Crystal; Symmetry; Functional; Average volume per atom [Å³ per atom]
Cu₂MoO₄; No. 15; r2SCAN+U; 12.5
V₁₇S₃₂; No. 12; DFT (r2SCAN); 18.1
Si₂O₄Se; No. 166; DFT (r2SCAN); 18.6
LiCdZnTe3; P-3m1; r2SCAN+rVV10; 29.3
Ta₂MoBSb; No. 63; r2SCAN+rVV10; 16.6
Nb₂SiS₄F₃; No. 160; vdW-DF3-opt2; 19.7
InGa₂N₃; No. 36; hybrid DFT (HSE06); 12.6
Bi₂SCl₄; No. 46; r2SCAN+D4; 29.9
NaBiTeS; No. 129; r2SCAN+rVV10; 30.1
Na₄BeC₁₂H₄(BH₄); No. 156; r2SCAN+rVV10; 9.7
NiIrGe2; Pmc21; DFT (r2SCAN); 14.5
Na23Nb8O32; P1; DFT (r2SCAN); 12.3
BaCaMgP₂; No. 36; LAK; 26.8
Sr₅Sc₁₂TeSe₂₄; No. 1; HSEsol; 26.7
TlNbO4; P2/c; DFT (r2SCAN); 12.8
Sr3GeTe; Pnma; r2SCAN+rVV10; 38.9